Computed values

Crystal & Symmetry & Case & Theory & Remark & Result & measured \\
\hline
Ga6AlN7 & C2/m & - & r²SCAN+rVV10 & - & average volume per atom 9.2 Å^3/atom & - \\
LiPb2O6I & Fm-3m & (111) biaxial strain, ε = +1.5% & DFT (PBE) & doubtful & orientationally averaged effective hole mass (harmonic average) 1.717 m_e & - \\
LaYO3 & P3m1 & +2.4% uniaxial strain along [1-100] & DFT (PBE) & - & strain-induced change in total energy 0.717 meV atom⁻¹; σ (uniaxial, tension positive) 0.705 GPa & - \\
alpha-CdSO4 & - & - & SevenNet-l3i5 (machine-learned potential) & - & bulk modulus B_0 53 GPa & - \\
4H-Ge & P63/mmc & - & GFN1-xTB (tight binding) & - & bulk modulus B_0 70 GPa & Ge (Fd-3m): bulk modulus 76 GPa (isotropic aggregate from single-crystal data) \\
ordered Zr0.6Ti0.4N & C2/m & - & MACE-MPA-0 (machine-learned potential) & - & Voigt–Reuss–Hill shear modulus 125.5 GPa; Young's modulus E in the Hill approximation 322.2 GPa; Hill-averaged Poisson ratio 0.283; polycrystalline longitudinal sound velocity 8.007 km s⁻¹; v_t (polycrystal) 4.404 km s⁻¹; elastic Debye temperature θ_D 651.8 K & - \\
1T-SnS2 & - & - & PBE+D3(BJ) & - & Voigt–Reuss–Hill shear modulus 23.19 GPa; Young's modulus E in the Hill approximation 57.22 GPa; E − E(Fd-3m) -5.33 meV atom⁻¹; Hill-averaged Poisson ratio 0.234 & - \\
LiMnVF6 & P42nm & -1.5% biaxial strain in the (110) plane & DFT (PBEsol) & - & calculated energy band gap 0.00 eV & - \\
ScBi2GaO6 & R-3 & (0001) biaxial strain, ε = -2% & MACE-MPA-0 (machine-learned potential) & - & average volume per atom 13.0 Å^3/atom & - \\
RhHgPb4 & I422 & +1.5% axial strain in the [100] direction & DFT (PBE) & - & density of states within about 0.2 eV of the Fermi energy 0.595 states/eV per atom; strain-induced change in total energy 0.642 meV atom⁻¹; σ (uniaxial, tension positive) 0.544 GPa & - \\
NaCl-type LaP & - & strained +1.2% in shear between [110] and [001] & DFT (PBEsol) & doubtful & density of states within about 0.2 eV of the Fermi energy 0.117 states/eV per atom & - \\
MnFe2Pd3 & P2/m & - & DFT (PBE) & - & average distance from the Pd site to its 12 nearest neighbors 2.725 Å & - \\